| crystal | case | functional | remark | result |
|---|---|---|---|---|
| amorphous Si2N2O | one H2O molecule, at one cell's bottleneck, in a ring of 6 Si, 4 N and 2 O atoms, centred 1.89 Å from the nearest atom of the undisturbed glass, closest contact H to O 1.29 Å, at the transition state | r2SCAN+rVV10 | a learned potential made the glass; for the intact gas, which may also react with the glass | harmonic wavenumber ν̃ of the 7th highest guest mode in a rigid glass matrix 620 cm-1; harmonic wavenumber ν̃ of the 8th highest guest mode in a rigid glass matrix 490 cm-1 |
| amorphous Zr2Al2O7 | one triplet O2 molecule, at one cell's lowest site, centred 2.56 Å from the nearest atom of the undisturbed glass, closest contact O to Al 2.24 Å, at rest | r2SCAN+rVV10 | a learned potential made the glass; the search can miss sites where the gas takes an electron or reacts | rigid-host harmonic ω_max of the guest 1500 cm-1; guest harm. vib. freq. (2nd highest, glass fixed) 290 cm-1; 3rd highest harmonic frequency of the guest (host atoms fixed) 260 cm-1; harmonic wavenumber ν̃ of the 4th highest guest mode in a rigid glass matrix 230 cm-1; harmonic wavenumber ν̃ of the 5th highest guest mode in a rigid glass matrix 210 cm-1; harmonic wavenumber ν̃ of the 6th highest guest mode in a rigid glass matrix 120 cm-1 |
| vitreous Al2O3 | one triplet O2 molecule, saddle point at a single cell's diffusion bottleneck, whose center is 1.2 Å from the closest atom of the guest-free glass, closest contact d(O–Al) = 2.02 Å | r2SCAN+rVV10 | a learned potential made the glass; bonds of the glass change; the search can miss sites where the gas takes an electron or reacts; for the intact gas, which may also react with the glass; what the saddle joins is unconfirmed; the barrier is only a lower bound for its path; the gas is partly an ion, which semilocal DFT favours; some of the gas's spin passes to the glass; a lower path may be missing | rigid-host harmonic ω_max of the guest 1150 cm-1; guest harm. vib. freq. (2nd highest, glass fixed) 460 cm-1; 3rd highest harmonic frequency of the guest (host atoms fixed) 380 cm-1; harmonic wavenumber ν̃ of the 4th highest guest mode in a rigid glass matrix 260 cm-1; harmonic wavenumber ν̃ of the 5th highest guest mode in a rigid glass matrix 210 cm-1 |
| vitreous CaMgSi2O6 | one H2O molecule, at one cell's bottleneck, in a ring of 4 Ca, 1 Si and 5 O atoms, centred 1.83 Å from the nearest atom of the undisturbed glass, closest contact H to O 1.47 Å, at the transition state | r2SCAN+rVV10 | a learned potential made the glass; bonds of the glass change; for the intact gas, which may also react with the glass | harmonic wavenumber ν̃ of the 7th highest guest mode in a rigid glass matrix 400 cm-1; harmonic wavenumber ν̃ of the 8th highest guest mode in a rigid glass matrix 310 cm-1 |
| vitreous Y2Si2O7 | one Ne atom, at one cell's bottleneck, in a ring of 2 Y, 2 Si and 4 O atoms, centred 1.51 Å from the nearest atom of the undisturbed glass, closest contact Ne to O 2.22 Å, at the transition state | r2SCAN+rVV10 | a learned potential made the glass; bonds of the glass change | rigid-host harmonic ω_max of the guest 430 cm-1; guest harm. vib. freq. (2nd highest, glass fixed) 260 cm-1 |
| amorphous ZrO2 | one triplet O2 molecule, at one cell's lowest site, centred 2.26 Å from the nearest atom of the undisturbed glass, closest contact O to O 2.31 Å, at rest | r2SCAN+rVV10 | a learned potential made the glass; the search can miss sites where the gas takes an electron or reacts | rigid-host harmonic ω_max of the guest 1490 cm-1; guest harm. vib. freq. (2nd highest, glass fixed) 300 cm-1; 3rd highest harmonic frequency of the guest (host atoms fixed) 270 cm-1; harmonic wavenumber ν̃ of the 4th highest guest mode in a rigid glass matrix 220 cm-1; harmonic wavenumber ν̃ of the 5th highest guest mode in a rigid glass matrix 180 cm-1; harmonic wavenumber ν̃ of the 6th highest guest mode in a rigid glass matrix 130 cm-1 |
| vitreous GeSe2 | one CO2 molecule, guest stationary in the most stable position of one cell, its centre 3.47 Å from the nearest atom of the empty glass, nearest guest–host pair O–Se at 3.31 Å | r2SCAN+rVV10 | a learned potential made the glass | rigid-host harmonic ω_max of the guest 2400 cm-1; guest harm. vib. freq. (2nd highest, glass fixed) 1350 cm-1; 3rd highest harmonic frequency of the guest (host atoms fixed) 630 cm-1; harmonic wavenumber ν̃ of the 4th highest guest mode in a rigid glass matrix 620 cm-1; harmonic wavenumber ν̃ of the 5th highest guest mode in a rigid glass matrix 90 cm-1; harmonic wavenumber ν̃ of the 6th highest guest mode in a rigid glass matrix 70 cm-1 |
| amorphous GeS2 | one CO2 molecule, at one cell's bottleneck, centred 2.67 Å from the nearest atom of the undisturbed glass, closest contact C to S 2.88 Å, at the transition state | r2SCAN+rVV10 | a learned potential made the glass | harmonic wavenumber ν̃ of the 7th highest guest mode in a rigid glass matrix 110 cm-1; harmonic wavenumber ν̃ of the 8th highest guest mode in a rigid glass matrix 100 cm-1 |
| vitreous InGaZnO4 | one Ne atom, guest stationary in the most stable position of one cell, its centre 2.15 Å from the nearest atom of the empty glass, nearest guest–host pair Ne–O at 2.40 Å | r2SCAN+rVV10 | a learned potential made the glass | rigid-host harmonic ω_max of the guest 300 cm-1; guest harm. vib. freq. (2nd highest, glass fixed) 200 cm-1; 3rd highest harmonic frequency of the guest (host atoms fixed) 90 cm-1 |
| vitreous Hf2Si2O5N2 | one Ar atom, at one cell's bottleneck, in a ring of 1 Hf, 5 Si, 4 N and 2 O atoms, centred 2.06 Å from the nearest atom of the undisturbed glass, closest contact Ar to O 2.43 Å, at the transition state | r2SCAN+rVV10 | a learned potential made the glass | rigid-host harmonic ω_max of the guest 300 cm-1; guest harm. vib. freq. (2nd highest, glass fixed) 290 cm-1 |
| vitreous MgSiO3 | one H2O molecule, saddle point at a single cell's diffusion bottleneck, whose center is 1.51 Å from the closest atom of the guest-free glass, closest contact d(H–O) = 1.69 Å | r2SCAN+rVV10 | a learned potential made the glass; for the intact gas, which may also react with the glass; the gas reacts beyond the saddle; one of the path's saddles is unconfirmed, so the barrier may be too low; a lower path may be missing; the top is approximate, as no saddle converged | harmonic wavenumber ν̃ of the 7th highest guest mode in a rigid glass matrix 450 cm-1; harmonic wavenumber ν̃ of the 8th highest guest mode in a rigid glass matrix 340 cm-1 |
| vitreous Nb2O5 | one N2 molecule, at one cell's bottleneck, in a ring of 7 Nb and 7 O atoms, centred 1.93 Å from the nearest atom of the undisturbed glass, closest contact N to O 2.31 Å, at the transition state | r2SCAN+rVV10 | a learned potential made the glass; bonds of the glass change | rigid-host harmonic ω_max of the guest 2490 cm-1; guest harm. vib. freq. (2nd highest, glass fixed) 330 cm-1; 3rd highest harmonic frequency of the guest (host atoms fixed) 310 cm-1; harmonic wavenumber ν̃ of the 4th highest guest mode in a rigid glass matrix 260 cm-1; harmonic wavenumber ν̃ of the 5th highest guest mode in a rigid glass matrix 220 cm-1 |